DFT results

Ca2CdAsBi in Cmc21, orthorhombic (fixed Ca2CdSbBi cell) was studied in hybrid DFT (HSE06), where its computed band gap Eg equals 0.70 eV.
Within HISS, Mn2Co3Ge in P63/mmc, hexagonal is found to have a computed band gap Eg of 0.00 eV.